First-principles data

Within GLLB-SC, B₂CsO₆Ta in #8 is found to have a theoretical excess of the least direct gap over the band gap in GLLB-SC of 0.34 eV.